Calculated properties

compound & symmetry & functional & effective mass of electrons [m_0] \\
\hline
B$_{5}$AlN$_{4}$P$_{2}$ & R3 & GFN1-xTB (tight binding) & 0.66 \\
ZrGeO4 & I41/a & vdW-DF & 1.01 \\